We ran DFT (PBEsol) on a Bi_Ge center (2-fold site) in ordered Sn₀.₅Si₁.₅GeC (Pmm2, no. 25) (under +3% of biaxial strain in the (001) plane (on the ordered crystal's own axes), 12.5% Bi) and found that its density of states within about 0.4 eV of the Fermi energy is 0.223 states/eV per atom. We ran DFT (PBEsol) on PbCaBa₂O (P4/mmm, no. 123) and found that its density of states within about 0.4 eV of the Fermi energy is 0.258 states/eV per atom, its G_Hill is 27.47 GPa and its VRH-averaged elastic modulus E is 67.91 GPa. When a Cu_Pt center in Pd₂Pt (P3̄m1, no. 164) (1 in 9) is calculated with DFT (PBEsol) (remark: doubtful), the density of states within about 0.4 eV of the Fermi energy is 1.458 states/eV per atom. We ran r2SCAN meta-GGA on TiMo3S8 (P-6m2) and found that its density of states within about 0.4 eV of the Fermi energy is 0.134 states/eV per atom. We ran rev-vdW-DF2 on a neutral Te_Ti center in TiMoSe₂Te₂ (P3m1, no. 156) (24-atom cell) and found that its density of states within about 0.4 eV of the Fermi energy is 0.373 states/eV per atom. We ran r2SCAN meta-GGA on a neutral Sn-on-Ge antisite in Si2GeSn (P3m1) (36-atom cell) and found that its density of states within about 0.4 eV of the Fermi energy is 0.047 states/eV per atom. When Ge substituting for C in HfZrC2 (R-3m) (1 in 32) is calculated with DFT (PBEsol) (remark: doubtful: the k-mesh, or the interpolation on it, may be too coarse), the density of states within about 0.4 eV of the Fermi energy is 0.117 states/eV per atom. We ran DFT (PBEsol) on Ni₅PdCoMn (P4/mmm, no. 123) and found that its density of states within about 0.4 eV of the Fermi energy is 1.129 states/eV per atom, its spin polarization near E_F is -52.01 % and its maximum local spin moment is 3.464 μB. When a Sb_Te center in marcasite FeTe₂ (1 in 16) is calculated with DFT (PBEsol), the density of states within about 0.4 eV of the Fermi energy is 0.396 states/eV per atom. When a neutral V_Nb center (site 2 of 2) in Nb₄Ta₂C₃ (C2/m, no. 12) (27-atom cell) is calculated with DFT (PBEsol), the density of states within about 0.4 eV of the Fermi energy is 0.525 states/eV per atom. When Al₂Ni₄CoSi₃ (Amm2, no. 38) is calculated with SCAN, the density of states within about 0.4 eV of the Fermi energy is 0.371 states/eV per atom. We ran DFT (PBEsol) on a W_Ti center in NbTiC₂ (R3̄m, no. 166) (1 in 7) and found that its density of states within about 0.4 eV of the Fermi energy is 0.326 states/eV per atom.